Simulation summary

Task: estimate the EAM (force field) result for Cu$_{3}$AgAl$_{3}$ (R3).
Answer: energy measured from that of the P1 ordering with an unlike-pair fraction of 50% 0.514 meV/atom

Task: estimate the PET-OMat-S (machine-learned potential) result for Ag2ZnSiTe4 (I-4).
Answer: min. optical phonon freq. at Γ (imag. as negative) 26.82 cm⁻¹